Computed values

According to r²SCAN, C15 Ru2Th has a mean Bader basin volume (Th) of 20.2 Å³ and a mean Bader basin volume (Ru) of 17.7 Å³.
According to r2SCAN+rVV10, O2S in Aea2, orthorhombic has a calculated least direct gap of 3.56 eV.
At the HSE level, AcCs3La2S6 in C2/m, monoclinic shows a calculated band gap of 3.41 eV.
At the r2SCAN+rVV10 level, C23H13Cl2NO in P-1, triclinic shows an electron mass (at 4° from [1−11]) of 2.3 m_e, an electron mass (at 7° from [1−1−1]) of 6.4 m_e and an electron mass (at 10° from [110]) of 37 m_e.